Computed values

crystal, symmetry, case, method, remark, result
tetragonal PtPd2Cu, No. 123, -, EAM (force field), -, bulk modulus 215 GPa
tetragonal ScGaH4F2, No. 139, -, B3PW91, -, calculated smallest direct gap 4.151 eV
SiGe4C3, I-42m, +1.5% biaxial strain in the (100) plane, vdW-DF, -, "energy relative to the unstrained cell 5.671 meV/atom; mean in-plane stress, positive in tension 3.346 GPa"
rhombohedral Ca3NiMnO6, No. 167, "-3.6% biaxial strain in the (11-20) plane, other dimensions held", LAK, not the ground state, magnetic moment 0.45 μB/atom